Q: What does LDA give for a (110)-oriented surface of Ni8P (nickel phosphide) (Cmmm)?
A: The surface energy is 2.52 J m-2.

Q: What does r2SCAN give for the (112) surface of SrMgPd (Pnma)?
A: The surface energy is 0.72 J m-2.

Q: What does r2SCAN+D4 give for a (01-12)-oriented surface of 1T-MoS2 (P-3m1) (remark: perhaps lowered by a distortion)?
A: The surface energy is 0.22 J m-2.

Task: estimate the r2SCAN result for the (010) surface of Ge11S2 (Cmcm).
Answer: surface energy 0.32 J m-2

Task: estimate the r2SCAN result for a (001)-oriented surface of LaZn3As3 (lanthanum zinc arsenide) (C2/m).
Answer: surface energy 0.21 J m-2

Q: What does r2SCAN give for a (0001)-oriented surface of Sm18Si4As17 (R-3m)?
A: The surface energy is 0.71 J m-2.

Q: What does r2SCAN give for a (101)-oriented surface of SrCa2AlO4F (I4/mcm)?
A: The surface energy is 1.11 J m-2.

Q: What does r2SCAN give for the (20-1) surface of Cs3GdSc2O6 (C2/m)?
A: The surface energy is 0.23 J m-2.

Task: estimate the r2SCAN result for a (10-14)-oriented surface of Ta-Ni-Be compound TaNi4Be (R3m) (ISPIN = 1).
Answer: surface energy 2.77 J m-2

Q: What does r2SCAN give for a (013)-oriented surface of NbCoSi (niobium cobalt silicide) (Pnma) (ISPIN = 1)?
A: The surface energy is 2.84 J m-2.

Q: What does r2SCAN+rVV10 give for a (11-23)-oriented surface of Chevrel-phase Mo3Te4?
A: The surface energy is 0.55 J m-2.

Task: estimate the r2SCAN result for the (301) surface of Co4AgSb12 (Im-3) (no spin).
Answer: surface energy 0.85 J m-2

Q: What does r2SCAN give for a (110)-oriented surface of NiRuP6 (nickel ruthenium phosphide) (C2/m) (ISPIN = 1)?
A: The surface energy is 1.34 J m-2.

Q: What does r2SCAN give for a (100)-oriented surface of SrY2Ge4O12 (P4/nbm) (remark: may be polar)?
A: The surface energy is 1.28 J m-2.

Q: What does r2SCAN give for a (111)-oriented surface of MnNi12Ga2Sb (manganese nickel gallium antimonide) (I4/mmm)?
A: The surface energy is 1.76 J m-2.

Q: What does r2SCAN give for a (010)-oriented surface of Ba-Cu-Ag compound BaCu4Ag (Cmmm)?
A: The surface energy is 0.71 J m-2.

Q: What does r2SCAN give for the (20-23) surface of Zr2MoC3 (P63/mmc) (remark: perhaps lowered by a distortion)?
A: The surface energy is 2.68 J m-2.

Q: What does r2SCAN+rVV10 give for a (100)-oriented surface of LiHg2InS4 (lithium mercury indium sulfide) (I-4)?
A: The surface energy is 0.72 J m-2.

Task: estimate the r2SCAN result for a (118)-oriented surface of ZrGeSi (I4_1/amd).
Answer: surface energy 1.51 J m-2

Task: estimate the r2SCAN result for a (230)-oriented surface of Be3MoN4 (beryllium molybdenum nitride) (Pmn2_1).
Answer: surface energy 1.09 J m-2

Task: estimate the r2SCAN result for a (100)-oriented surface of GaSi23 (gallium silicide) (Pm-3n).
Answer: surface energy 1.13 J m-2

Task: estimate the r2SCAN+rVV10 result for a (11-1)-oriented surface of ZrBr2 (zirconium bromide) (P-1).
Answer: surface energy 0.28 J m-2

Task: estimate the r2SCAN result for a (121)-oriented surface of orthorhombic perovskite LaGaO3.
Answer: surface energy 1.24 J m-2

Q: What does r2SCAN give for a (10-10)-oriented surface of CaCu5-type LaNi5?
A: The surface energy is 1.84 J m-2.

Task: estimate the r2SCAN result for a (110)-oriented surface of Gd3SiO5N (Cmc2_1).
Answer: surface energy 1.17 J m-2

Q: What does r2SCAN give for a (211)-oriented surface of Ca-Pd-Cu compound CaPdCu4 (F-43m)?
A: The surface energy is 1.37 J m-2.

Task: estimate the r2SCAN result for the (100) surface of Cs4ZnSe3 (P21/m).
Answer: surface energy 0.16 J m-2

Task: estimate the r2SCAN result for the (100) surface of Ir3PdSi2 (P-4m2).
Answer: surface energy 2.12 J m-2

Task: estimate the r2SCAN result for a (11-21)-oriented surface of Lu-Ni-Al compound LuNi2Al3 (P6/mmm) (ISPIN = 1).
Answer: surface energy 1.75 J m-2

Q: What does r2SCAN give for a (121)-oriented surface of MoNiP6 (molybdenum nickel phosphide) (C2/m) (remark: perhaps lowered by a distortion)?
A: The surface energy is 0.80 J m-2.

Task: estimate the r2SCAN result for a (10-14)-oriented surface of Ba2BiI (barium bismuth iodide) (R-3m).
Answer: surface energy 0.28 J m-2

Q: What does r2SCAN give for a (20-21)-oriented surface of Sc-Zr-Nb-Al compound Sc4ZrNb3Al6 (P6mm)?
A: The surface energy is 1.88 J m-2.